Calculated properties

We ran r²SCAN+SOC on the (0 0 1) facet of TiHf₂N₂ in C2/m (22.5 Å thick) and found that its DOS near EF (about ±0.2 eV) is 0.458 states/eV per atom.